Task: estimate the B2GP-PLYP-D3(BJ)//ωB97X-D3(BJ) result for the gas-phase ion-pair formation e⁻ + CNMe → NMe⁺ (rearranged) + C⁻ + e⁻ (parent molecule: methyl isocyanide) (remark: not checked against measurements).
Answer: thermochemical threshold energy at 0 K 15.13 eV

Q: What does rev-vdW-DF2 give for atomic Br adsorbed on Mo/N-terminated β-Mo2N(001) (remark: this method missed its lab check on binding energies)?
A: The harmonic free energy of adsorption at 10 Pa (200 °C) is -3.02 eV, the harmonic free energy of adsorption at 10 Pa (300 °C) is -2.82 eV and the harmonic free energy of adsorption at 10 Pa (400 °C) is -2.62 eV.